We ran r2SCAN meta-GGA on V3P2 (Pnma, no. 62) and found that its nearest neighbours (V–P) is 2.33 Å.
When Zr8Ni3Ag (P4/mmm, no. 123) is calculated with r2SCAN meta-GGA, the net magnetic moment is 0.00 μB/atom.